Sr3Ga3TaSi2O14 (strontium tantalum gallium silicate) (P321) / r2SCAN / ΔE_f: -2.92 eV atom⁻¹
VCrC (P21212) / r2SCAN / ΔE_f: -0.28 eV atom⁻¹
Sc3Pt2 (P4/mbm) / r²SCAN+rVV10 / ΔE_f: -1.08 eV atom⁻¹
magnesite (magnesium carbonate) / r²SCAN+rVV10 / ΔE_f: -2.26 eV atom⁻¹ [expt.: formation enthalpy -1112.9 kJ/mol (298 K)]
AgCd2InS4 (Cm) / r2SCAN / ΔE_f: -0.67 eV atom⁻¹
K2Dy4Cu4S9 (C2/m) / r²SCAN+rVV10 / ΔE_f: -1.68 eV atom⁻¹
Ti8O2N3 (R-3m) / r2SCAN / ΔE_f: -1.80 eV atom⁻¹
KPb (I41/acd) / r2SCAN / ΔE_f: -0.37 eV atom⁻¹